- Fe (Im-3m, no. 229), (110) cleavage through a layer of substitutional Cu on Fe sites, Cu coverage 4.55 atoms nm⁻² or 1 per 4 primitive 1×1 cells, no net cell charge, cleavage through a 1.97 Å interlayer gap: DFT-PBEsol unrelaxed E_sep (opening δ = 0.25 Å) 0.426 J/m^2, unrelaxed E_sep (opening δ = 0.45 Å) 1.093 J/m^2, unrelaxed E_sep (opening δ = 0.55 Å) 1.459 J/m^2, unrelaxed E_sep (opening δ = 0.65 Å) 1.824 J/m^2, unrelaxed E_sep (opening δ = 0.9 Å) 2.678 J/m^2, unrelaxed E_sep (opening δ = 1.4 Å) 3.939 J/m^2
- SiC (P63mc, no. 186), decohesion between adjacent (10-10) planes, 4H polytype, interlayer spacing 0.89 Å at the cleavage plane, mixed Si/C termination on both faces: DFT-r2SCAN unrelaxed E_sep (opening δ = 1.05 Å) 4.862 J/m^2, unrelaxed E_sep (opening δ = 1.4 Å) 6.187 J/m^2, unrelaxed E_sep (opening δ = 1.9 Å) 7.237 J/m^2, unrelaxed E_sep (opening δ = 2.6 Å) 7.456 J/m^2, unrelaxed E_sep (opening δ = 3.6 Å) 7.536 J/m^2, unrelaxed cleavage energy at full separation 7.576 J/m^2